Task: estimate the PBEsol on r2SCAN geometries result for one impact of a neutral 50 eV Ar atom on Si(111) functionalized with CH3 at one per top Si atom (incident along the normal, on a line that passes 1.03 Å from H 2.3 Å above the top and 1.30 Å from H 2.3 Å above the top, slab at 0 K, at the moment of the greatest force on the projectile) (remark: not checked against measurements; one trajectory, not a mean).
Answer: relative potential energy (reference: substrate at rest, projectile far from the surface) 26.28 eV